Calculated properties

Q: What does ωB97M-V//ωB97X-D3(BJ) give for the gas-phase dissociation EtOH⁺ → OEt⁺ (rearranged) + H (parent molecule: ethanol) (remark: not checked against measurements)?
A: The dissociation energy at 0 K is 0.42 eV.

Q: What does transition-state theory with Eckart tunneling on ωB97M-V//ωB97X-D3(BJ) give for the gas-phase protolysis Rh(C2H4)2(acac) + HCOOH → Rh(C2H4)2(HCOO) + Hacac (Hacac: acetylacetone (enol), acac: acetylacetonate) (remark: this method missed its lab check on rates)?
A: The log10(k∞/cm³ molecule⁻¹ s⁻¹) at 100 °C is -14.6, the log10(k∞/cm³ molecule⁻¹ s⁻¹) at 200 °C is -14.3, the log10(k∞/cm³ molecule⁻¹ s⁻¹) at 300 °C is -14.3 and the log10(k∞/cm³ molecule⁻¹ s⁻¹) at 400 °C is -14.3.

Q: What does HSE06-D3(BJ)//r2SCAN+rVV10 give for the ligand transfer F* + TiCl4 → Cl* + TiFCl3, which hands Cl to a top Al atom (originally bonded to 3 O and 3 F) on F-terminated α-Al2O3(0001) (15.3 F/nm²) (1.37 nm² cell) (remark: r2SCAN+rVV10 missed its lab check on barriers; a surface atom is also pulled from its site; the product has a lower form)?
A: The maximum energy climb along the path through desorption, from any state to a later one is 3.33 eV.

Task: estimate the r2SCAN-D4//ωB97X-D3(BJ) result for the gas-phase DEA channel WF4(OH) + e⁻ → WF4⁻ + OH (remark: not checked against measurements).
Answer: thermochemical threshold at 0 K 2.21 eV